{"formula": "Mo3CrN4", "sg": "P-6m2", "case": "(11-20) surface, 5.6 Å film", "xc": "DFT-PBE", "remark": "doubtful", "work function [eV]": 4.22}
{"formula": "PtTiSe2Te2", "sg": "P3m1", "case": "isolated sheet, 1 layer", "xc": "PBE+D3(BJ)", "remark": "doubtful", "work function [eV]": 4.94}
{"formula": "Ni2KSe2(100) surface", "sg": "I4/mmm", "case": "3.9 Å film", "xc": "DFT-PBEsol", "work function [eV]": 4.40}
{"formula": "Ni2Mn", "case": "slab cut parallel to the (110) plane, about 8 Å thick", "xc": "DFT-PBE", "work function [eV]": 4.43}